Calculated properties

zircon (ZrSiO4), lithium on the silicon site by HSE06 => lower limit of the stable charge states -3 e
HfSiO4 (#141), arsenic interstitial defect by r²SCAN with HSE06 band edges (remark: a lower state may be missing; a charge may not be stable; the carriers may be the host's own; a further charge may be stable) => lower limit of the stable charge states -5 e